Q: What does r²SCAN+rVV10 give for cubic SrCu (space group Pm-3m)?
A: The bulk modulus is 34 GPa.

Q: What does DFT (r2SCAN) give for rhombohedral Sc3N2 (space group R-3m)?
A: The bulk modulus is 123 GPa.

Q: What does DFT (r2SCAN) give for chalcopyrite CuGaSe2 (space group I-42d)?
A: The bulk modulus is 70 GPa.
When it is measured, the bulk modulus is 71 GPa (chalcopyrite).

Task: estimate the DFT (r2SCAN) result for tetragonal SrSc8In23 (space group P4/mmm).
Answer: bulk modulus 60 GPa

Q: What does DFT (r2SCAN) give for BaCu2Ga2 (space group C2/c)?
A: The bulk modulus is 62 GPa.

Q: What does DFT (r2SCAN) give for CaAg2S2 (space group P-3m1)?
A: The bulk modulus is 66 GPa.

Task: estimate the DFT (r2SCAN) result for tetragonal PdTe (space group P42/m).
Answer: bulk modulus 83 GPa

Task: estimate the DFT (r2SCAN) result for Lu8PdGe3O20 (space group P1).
Answer: bulk modulus 107 GPa

Q: What does DFT (r2SCAN) give for rhombohedral GdBiS3 (space group R3c)?
A: The bulk modulus is 61 GPa.

Q: What does r²SCAN+rVV10 give for monoclinic TaNb2Te6 (space group C2/m)?
A: The bulk modulus is 42 GPa.

Q: What does r²SCAN+rVV10 give for AgInSeS (space group I212121)?
A: The bulk modulus is 58 GPa.

Q: What does DFT (r2SCAN) give for trigonal Ti2NbC3 (space group P-3m1)?
A: The bulk modulus is 279 GPa.

Q: What does r²SCAN+rVV10 give for BiGeTe3 (space group R-3)?
A: The bulk modulus is 24 GPa.

Q: What does DFT (r2SCAN) give for tetragonal CuHg2AlS4 (space group I-42m)?
A: The bulk modulus is 70 GPa.

Q: What does r²SCAN+rVV10 give for CuAlP2S6 (space group P21)?
A: The bulk modulus is 38 GPa.

Q: What does DFT (r2SCAN) give for triclinic Cu2ZnSnTe3Se (space group P1)?
A: The bulk modulus is 54 GPa.